DFT results

compound; symmetry; method; DOS near EF (about ±0.4 eV) [states/eV per atom]; Voigt–Reuss–Hill shear modulus [GPa]; Young's modulus (Voigt–Reuss–Hill average) [GPa]; C11 [GPa]; C12 [GPa]; C13 [GPa]
Ba2Ca2InGa3Al4; I4mm; r2SCAN meta-GGA; 0.309; 23.39; 57.11; 82.56; 9.13; 24.03